Computed values

When LaCsF4 (P4/mmm) is calculated with DFT (r2SCAN), the high-frequency relative permittivity is 2.35, the lowest optic-mode frequency ω_opt,min is 68 cm-1 and the highest vibrational frequency is 383 cm-1.

We ran DFT (r2SCAN) on Pb2LiRbTe3 (P-6m2) and found that its high-frequency relative permittivity is 8.50.